Simulation summary

transition-state theory on rev-vdW-DF2//r²SCAN+rVV10 predicts that the reaction Mo(CO)6 → Mo(CO)5* + CO* at a full inhibitor layer of butanethiol (bound by BuSH → C4H9S* + ½ H2; 5.9 per nm²) on clean (110) facet of Mo (cell footprint 1.54 nm², gas pressure set to 10 Pa) (remark: not checked against measurements; a higher saddle may lie on the way; from a constrained structure, not a true saddle; the inhibitors move aside, over an unknown barrier; the top may be a constrained point on the way into the layer; with estimated vibrations) has an Arrhenius activation energy of the reaction from the adsorbed state at 250 °C of 1.95 eV, a lg(k/s⁻¹) for the reaction starting from the adsorbed state, 250 °C of -8.4 and a log10 of the reactive sticking probability at 250 °C of -22.9.
transition-state theory on optB88-vdW//r²SCAN+rVV10 predicts that the reaction HfI4 → HfI3* + I* at a full inhibitor layer of butylphosphonic acid (bound by BuPO3H2 → PC4H10O3* + ½ H2; 5.4 per nm²), less one molecule per cell, on bare W(110) (1.48 nm² cell, gas at 10 Pa) (remark: not checked against measurements; from a constrained structure, not a true saddle; the inhibitors move aside, over an unknown barrier; the reference layer relaxed to a lower form; the top may be a constrained point on the way into the layer; with estimated vibrations) has an Arrhenius activation energy of the reaction from the adsorbed state at 250 °C of 1.68 eV, a lg(k/s⁻¹) for the reaction starting from the adsorbed state, 250 °C of -4.1, a base-10 logarithm of the reverse rate coefficient in s⁻¹ at 250 °C of 7.6 and a base-10 logarithm of the per-site forward rate in s⁻¹ at 250 °C, assuming no reverse reaction of -11.6.
transition-state theory on ωB97M-V//r²SCAN+rVV10 gives the reaction MoO2Cl* + H2 → MoHO2* + HCl on amorphous TiO2 with 4.1 OH per nm², carrying the product of O-H* + MoO2Cl2 → O-MoO2Cl* + HCl (1.46 nm² cell, gas at 10 Pa) (remark: not checked against measurements; one patch of a glass that a learned potential made; the precursor's own reaction is doubtful) an Arrhenius activation energy of the reaction from the adsorbed state at 250 °C of 1.38 eV, a lg(k/s⁻¹) for the reaction starting from the adsorbed state, 250 °C of -4.1, a base-10 logarithm of the reverse rate coefficient in s⁻¹ at 250 °C of 4.6, an Arrhenius activation energy for desorption of the gaseous product at 250 °C of 0.31 eV, a log10(k_des/s⁻¹) of the gaseous product at 250 °C of 12.1 and a log10 of the reactive sticking probability at 250 °C of -16.4.
transition-state theory on optB88-vdW//r²SCAN+rVV10 predicts that the reaction HfCp(NMe2)3 → C11H22HfN3* + H* (by C-H scission; HfCp(NMe2)3 = (cyclopentadienyl)tris(dimethylamido)hafnium) at a full inhibitor layer of CF3COOH (bound by CF3COOH → C2O2F3* + ½ H2; 6.1 per nm²) on clean (111) facet of Cu (cell footprint 1.48 nm², gas pressure set to 10 Pa) (remark: not checked against measurements; a higher saddle may lie on the way; a surface atom is drawn up, over an unknown barrier; an unconfirmed saddle; the adsorbed precursor is ionized, so this holds only at about one per cell; the inhibitors move aside, over an unknown barrier; with estimated vibrations) has an Arrhenius activation energy of the reaction from the adsorbed state at 250 °C of 2.42 eV and a lg(k/s⁻¹) for the reaction starting from the adsorbed state, 250 °C of -10.6.